{"compound": "Al2Pt3La", "space_group": "P6/mmm, No. 191", "system": "+4.5% shear strain between [0001] and [11-20]", "method": "HSE06", "remark": "without LO-TO splitting", "highest Γ-point phonon frequency [cm-1]": 379}
{"compound": "SbNSe", "space_group": "P2_1/c, No. 14", "method": "PBEsol+D3(BJ)", "mh* (harmonic average over directions) [m_0]": 0.295}
{"compound": "Y2Se3", "space_group": "R-3m, No. 166", "method": "r²SCAN+D3(BJ)", "E_f [eV atom⁻¹]": -2.1}
{"compound": "Tl2Li2STe3", "space_group": "C2, No. 5", "system": "+1% biaxial strain in the (001) plane, other dimensions held", "method": "HSE06", "calculated smallest valence-to-conduction band gap at the same k-point [eV]": 1.326, "E_strain [meV/atom]": 1.195, "mean biaxial stress (tension positive) [GPa]": 0.606}
{"compound": "In6P4SbAs", "space_group": "Cm, No. 8", "system": "+1.5% biaxial strain in the (010) plane", "method": "SevenNet-0 (machine-learned potential)", "E_strain [meV/atom]": 3.135, "mean biaxial stress (tension positive) [GPa]": 1.167}
{"compound": "Zn5CdCuSe7", "space_group": "R3m, No. 160", "method": "TASK", "D(E) averaged from about 0.4 eV below to about 0.4 eV above EF [states/eV per atom]": 0.215}
{"compound": "Nb7Ta2", "space_group": "C2/m, No. 12", "system": "+2% biaxial strain in the (100) plane", "method": "r²SCAN", "calculated bandgap energy [eV]": 0.0}
{"compound": "In7N3Sb4", "space_group": "R3", "method": "HSE06", "V/N [A^3/atom]": 24}